First-principles data

Q: What does PBEsol give for orthorhombic IrCu2Al4 in Cmmm?
A: The formation energy is -0.5 eV per atom.

Q: What does rev-vdW-DF2 give for TaWMo2Se8 in Imm2?
A: The formation energy is -0.7 eV per atom.

Q: What does RPA@r²SCAN give for rhombohedral CaCu2Al in R-3m?
A: The formation energy is -0.2 eV per atom.

Q: What does LDA give for rhombohedral KTiTe2 in R3m (remark: doubtful)?
A: The formation energy is -0.9 eV per atom.

Task: estimate the HSE06 result for Tl2PbBr4 in C2/m.
Answer: formation energy -1.0 eV per atom

Task: estimate the SCAN result for monoclinic K2Na3Br5 in C2/m (remark: doubtful: it includes the strain energy of another functional's geometry).
Answer: formation energy -1.9 eV per atom

Task: estimate the HSE06 result for Fe3MnPtNi7 in Pmmm.
Answer: formation energy -0.3 eV per atom

Q: What does r2SCAN give for pyrite-type silica?
A: The formation energy is -2.5 eV per atom.
Experiment gives SiO2 (alpha quartz, P3121) a formation enthalpy of -910.94 kJ/mol.